DFT results

formula & symmetry & system & method & remark & result \\
\hline
Ni$_{2}$RuSi$_{3}$ & P4/mmm & on the lattice of RuNi2Ga3 & HISS & - & computed energy band gap 0.0 eV \\
Cu$_{2}$Sn$_{2}$Sr & C2/m & - & GGA-PBEsol & - & computed energy band gap 0.0 eV \\
Ba$_{2}$OP$_{2}$Sr$_{2}$ & I4/mmm & - & GGA-PBEsol & without LO-TO splitting & highest phonon wavenumber at q = 0 (without LO–TO splitting) 342 cm⁻¹ \\
H$_{2}$Rb$_{2}$S & C2/c & - & SevenNet-l3i5+D3(BJ) (machine-learned potential) & - & compression modulus 14 GPa \\